gas-phase reaction Ni(CO)3(NH3) → Ni(CO)2(NH3) + CO by ωB97M-V//PBE0-D3(BJ) (remark: this method missed its lab check; unsure, as CCSD(T) disagrees) -> ΔrG (500 K, 1 bar) 12 kJ mol⁻¹, ΔrG (700 K, 1 bar) -21 kJ mol⁻¹
gas-phase reaction Ru(C2Me2)(CO)4 → Ru(CO)4 + butyne, C2Me2: 2-butyne, butyne: 2-butyne by ωB97M-V//PBE0-D3(BJ) (remark: this method missed its lab check) -> ΔrG (500 K, 1 bar) 19 kJ mol⁻¹, ΔrG (700 K, 1 bar) -17 kJ mol⁻¹